| compound | space group | method | electron DOS mass mde [mₑ] | effective density of states in the conduction band at 300 K [cm⁻³] | energy separation to the next conduction band [eV] | hole effective mass mp* [mₑ] | valence band DOS mass [mₑ] | effective density of states in the valence band at 300 K [cm⁻³] |
|---|---|---|---|---|---|---|---|---|
| silver bismuth telluride AgBi5Te8 | F-43m | r2SCAN+rVV10 | 0.82 | 1.9e+19 | 0.32 | 1.2 | 6.1 | 3.8e+20 |